Computed values

Within HSE06, RuCu₃Al₆ in P3m1, No. 156 is found to have a lowest optical phonon at the zone centre (negative if imaginary) of 87.27 cm⁻¹. Within rVV10, C₁₆H₂₀Te₂ in P-1, No. 2 is found to have a lowest optical phonon at the zone centre (negative if imaginary) of 35.71 cm⁻¹.